Calculations on RuCp2 adsorbed on Si0.5Ge0.5(100)-(2×1), with one H on each dimer atom (coverage 0.82 per nm², intact) with r²SCAN+rVV10 (remark: one random arrangement of the alloy) yield a minimum nonbonded Ru(ads)···H(surf) distance of 3.18 Å.